Simulation summary

With r²SCAN, we obtain for the (1 0 0) surface plane of La$_{3}$Co$_{8}$ [Im$\bar{3}$m] a surface energy σ of 1.12 J/m^2. With r²SCAN, we obtain for the (0 1 0) surface plane of BaHgSnP$_{2}$ [Cc] an ionization potential (IP) of 4.39 eV. Calculations on SnRe2O6 [#162] with r²SCAN yield a V/N of 10.9 A^3/atom. With r²SCAN, we obtain for the (20$\bar{2}$1) surface plane of WBe$_{2}$ [P6$_{3}$/mmc] a surface energy σ of 3.54 J/m^2. With r²SCAN, we obtain for Li$_{2}$MgTiO$_{4}$ [Pc] a maximum thickness-extensional electromechanical coupling k_t² of 24.0 %, a maximum longitudinal piezoelectric strain coefficient of 32.8 pC/N, an e$_{33}$,max of 1.34 C/m2, a maximum effective transverse piezoelectric coefficient e$_{31}$,f of 1.38 C/m2, a piezoelectric voltage coefficient g$_{33}$ along the direction of its maximum of 272.0 mV m/N and a maximum energy harvesting figure of merit e$_{31}$,f²/ε of 21.3 GPa. Calculations on MgZnAsI [P$\bar{3}$m1] with HSE yield a calculated band gap of 1.56 eV. With r2SCAN with the gap of HSE06, with independent particles, we obtain for SrAl$_{2}$As$_{2}$ [P6$_{3}$/mmc] an Im(ñ) of the film at 365 nm of 1.74 and a n (film, λ = 365 nm) of 4.27. Calculations on Ba3CaPd3Si20 [Pm-3n] with Meep, on r2SCAN yield a wire grid polarizer contrast ratio at 365 nm of 40.8 dB and a wire-grid polarizer transmittance at 365 nm of 63 %. With r²SCAN, we obtain for LiCa4AlAs4 [P21] a modulus of rigidity (G) of 31 GPa and an elastic modulus of 77 GPa. Calculations on Rb$_{6}$In$_{3}$As$_{5}$ [Cmce] with HSE yield a calculated minimum direct band gap of 1.11 eV. With r2SCAN+rVV10, we obtain for CsLiBe$_{2}$I$_{3}$BrCl$_{2}$ [P1] a decomposition energy (negative if stable) of 33 meV/atom. Calculations on MgMnAl$_{2}$O$_{6}$ [R3] with r2SCAN+U yield a calculated density of 4.23 g/cm³ and a decomposition energy (negative if stable) of 42 meV/atom. With r²SCAN, we obtain for magnesium metaborate [I$\bar{4}$] a calculated band gap of 7.47 eV. With r2SCAN+U+rVV10, we obtain for KCuCl$_{4}$ [I4/mcm] a ΔH$_{f}$ of -1.05 eV/atom. With HSE, we obtain for Tl2SrPbSi2Te6 [P-31c] a calculated minimum direct band gap of 1.66 eV. With G0W0@r2SCAN, we obtain for Ge$_{5}$Te$_{4}$I [R$\bar{3}$m] (start: r²SCAN) a G0W0 electron lifetime at 2 eV of 7.1 fs, a hot-electron inelastic mean free path at 2 eV calculated with G0W0 of 6.4 nm, a quasihole lifetime at 2 eV from one-shot GW of 18.6 fs, a hole IMFP at 2 eV (G0W0) of 13.3 nm and a hot-electron inelastic mean free path at 5 eV calculated with G0W0 of 1.5 nm. Calculations on Hg2TeF5 [Cm] with r2SCAN+rVV10 yield a V/N of 18.3 A^3/atom. With r²SCAN, we obtain for Be2Si5H10 [P-1] a calculated Kane energy E$_{P}$ of the lowest direct interband transition of 0.02 eV. Calculations on LiBe$_{2}$AlGe$_{4}$S$_{8}$Cl$_{8}$ [C2] with HSE yield a calculated band gap of 3.67 eV. Calculations on trimagnesium dinitride [P6$_{3}$/mmc] with r²SCAN yield a V/N of 12.5 A^3/atom. Measurements on TiO2 (phase not stated) find a formation enthalpy of -939.7 kJ/mol, or -3.246 eV/atom (298.15 K). Calculations on baddeleyite-type TiO2 [P21/c] with HSE06+D3 yield a ΔH$_{f}$ of -3.17 eV/atom. With r2SCAN+rVV10, we obtain for GeSiB$_{23}$As$_{23}$ [P3m1] a modulus of rigidity (G) of 131 GPa and an elastic modulus of 300 GPa. With r2SCAN+U, we obtain for Cs7Cu7O12(O2)2 [C2/m] an average sound velocity v$_{m}$ of 1.38 km s⁻¹, a maximum speed of sound in any direction of 3.88 km s⁻¹, a slowest speed of sound in any crystal direction of 0.94 km s⁻¹, an acoustic impedance Z (polycrystal) of 9.9 MRayl and a Cahill minimum thermal conductivity κ$_{min}$ at 300 K of 0.35 W/(m K). With r²SCAN, we obtain for Ca$_{3}$YO$_{4}$ [Pm$\bar{3}$m] a modulus of rigidity (G) of 88 GPa and an elastic modulus of 216 GPa. Calculations on InAl$_{4}$Bi$_{2}$Sb$_{3}$ [I$\bar{4}$m2] with HSE06+D3 yield a calculated band gap of 1.16 eV. With r²SCAN, we obtain for lutetium orthoborate [Cmcm] a net spin moment of 0.00 μ_B/atom. Calculations on Pb$_{2}$Bi$_{2}$Ti$_{4}$O$_{13}$ [Imm2] with HSE yield a ΔH$_{f}$ of -2.27 eV/atom. With r²SCAN, we obtain for LiLaInNbN$_{4}$ [I$\bar{4}$] a ΔH$_{f}$ of -0.94 eV/atom. With r²SCAN, we obtain for Sc$_{5}$O$_{6}$ [C2/m] a calculated density of 4.19 g/cm³, a decomposition energy (negative if stable) of 82 meV/atom, an E$_{coh}$ of 6.81 eV/atom and a total density of states (TDOS) at E$_{F}$ of 0.36 per eV per atom. With GGA-PBEsol, we obtain for Ni2ZnIn [Fm-3m] a calculated density of 9.34 g/cm³, a decomposition energy (negative if stable) of 69 meV/atom and a total density of states (TDOS) at E$_{F}$ of 0.52 per eV per atom. With r2SCAN with the gap of HSE06, with independent particles, we obtain for lithium niobite (LiNbO$_{2}$) (gap: HSE06, wavelength: 288, period: 79, width: 24, height: 118) a n (film, λ = 288 nm) of 3.15 and an Im(ñ) of the film at 288 nm of 1.68. With r²SCAN, we obtain for Zr$_{3}$SnO$_{8}$ [Pc] a m$_{e}$* of 1.17 m₀.